| formula | symmetry | case | theory | average DOS within approximately ±0.2 eV of the Fermi level [states/eV per atom] | average band velocity magnitude at E$_{F}$ [10⁵ m/s] | ħω_p (directional average) [eV] | ab-plane unscreened plasma frequency [eV] | intraband plasma frequency ω$_{p}$ (E ∥ c) [eV] | direction-averaged ρλ [10⁻¹⁶ Ω m²] |
|---|---|---|---|---|---|---|---|---|---|
| TiPd$_{2}$Cd | P4/mmm | lattice parameters set to TiPd$_{2}$In values | r²SCAN | 0.864 | 3.146 | 4.467 | 4.541 | 4.315 | 10.32 |